DFT results

AlY3S6 (Cmc21, no. 36) by r2SCAN meta-GGA => electron Frohlich coupling 1.78, electron polaron binding 72 meV, electron polaron mass 1.2 m_e, mean longitudinal polar phonon 40 meV
CaPtF6 (P-31c) by r2SCAN meta-GGA => electron Frohlich coupling 8.27, hole Frohlich coupling 9.71, mean longitudinal polar phonon 51 meV
tetralithium pyrophosphate (P-1, no. 2) by r2SCAN meta-GGA => electron Frohlich coupling 2.43, electron polaron binding 209 meV, electron polaron mass 0.99 m_e, hole Frohlich coupling 9.84, mean longitudinal polar phonon 83 meV
antifluorite disodium sulfide by r2SCAN meta-GGA => electron Frohlich coupling 1.62, electron polaron binding 61 meV, electron polaron mass 0.42 m_e, hole Frohlich coupling 5.35, hole polaron binding 213 meV, mean longitudinal polar phonon 37 meV
Bi4Ba8O17 (P1, no. 1) by r2SCAN meta-GGA => electron Frohlich coupling 2.91, electron polaron binding 132 meV, hole Frohlich coupling 3.28, hole polaron binding 150 meV, mean longitudinal polar phonon 44 meV
Sr3SbP (Pnma, no. 62) by r2SCAN+rVV10 and r2SCAN => electron Frohlich coupling 1.16, electron polaron binding 21 meV, electron polaron mass 0.29 m_e, hole Frohlich coupling 1.94, hole polaron binding 37 meV, hole polaron mass 1.0 m_e
apatite-type Sr5P3O12Br by r2SCAN meta-GGA => electron Frohlich coupling 3.06, electron polaron binding 139 meV, electron polaron mass 0.85 m_e, mean longitudinal polar phonon 44 meV
Sn2Cd2SbP3 (C2, no. 5) by r2SCAN+rVV10 and r2SCAN => electron Frohlich coupling 0.064, electron polaron binding 2.2 meV, electron polaron mass 0.051 m_e, hole Frohlich coupling 0.146, hole polaron binding 5.0 meV, mean longitudinal polar phonon 34 meV
brownmillerite-type In2Sr2O5 by r2SCAN meta-GGA => electron Frohlich coupling 1.66, electron polaron binding 93 meV, electron polaron mass 0.44 m_e, mean longitudinal polar phonon 55 meV
ZnMg2O3 (Cmc21, no. 36) by r2SCAN meta-GGA => electron Frohlich coupling 1.24, electron polaron binding 101 meV, electron polaron mass 0.43 m_e, hole polaron binding 349 meV, mean longitudinal polar phonon 80 meV
CsBiO2 (C2/c) by r2SCAN meta-GGA => electron Frohlich coupling 3.57, electron polaron binding 138 meV, electron polaron mass 2.1 m_e, hole Frohlich coupling 6.80, mean longitudinal polar phonon 37 meV
InMg2AgSe4 (I-42m, no. 121) by r2SCAN+rVV10 and r2SCAN => electron Frohlich coupling 0.479, electron polaron binding 15 meV, electron polaron mass 0.18 m_e, hole Frohlich coupling 1.15, hole polaron binding 36 meV, mean longitudinal polar phonon 31 meV